Computed values

With DFT-r2SCAN, we obtain for titanium niobium silicide (Ti<sub>3</sub>Nb<sub>2</sub>Si<sub>3</sub>) (P6<sub>3</sub>/mcm, #193) a cell volume per atom of 16.0 Å3/atom.

With DFT-PBE, we obtain for intermetallic YMgNi (111) (Cmcm, #63) (no spin) a surface energy of 0.99 J m⁻².